compound  theory  remark  activation energy (E$_{a}$) relative to the adsorbed reactant state [eV]
the reaction NH2NH* → NH2N* + H* on Ru(10-11)  rev-vdW-DF2  this method missed its lab check  1.31
decomposition of adsorbed Mo(CO)3 to adsorbed Mo(CO)2 and adsorbed CO on the Mo(110) surface  rev-vdW-DF2  this method missed its lab check  0.42